Computed values

Rh2PtTe6 in P-31m, No. 162 / r2SCAN+rVV10 / exfoliation energy: 42.9 meV/Å² / exfoliation energy per atom: 196 meV per atom / N(E_F) of the monolayer: 0.45 per eV per atom / monolayer work function: 5.18 eV / layer thickness d (between outermost atomic centres): 3.00 angstrom
MgPtF6 in C2/m / r2SCAN+rVV10 / exfoliation energy: 18.6 meV/Å² / exfoliation energy per atom: 55 meV per atom / monolayer ionization energy: 8.59 eV / electron affinity (EA) of a single layer: 5.59 eV